* PbSn4Te5 (I4): HISS mean atomic volume 32.5 A^3/atom
* Hg5S2Se2Te (I-4m2): DFT (r2SCAN) mean atomic volume 29.2 A^3/atom
* Ti2BaAs2O (P4/mmm): hybrid DFT (HSE06) mean atomic volume 19.8 A^3/atom
* PbZnAg2Te4 (I-42m), at 2 GPa: HISS mean atomic volume 31.3 A^3/atom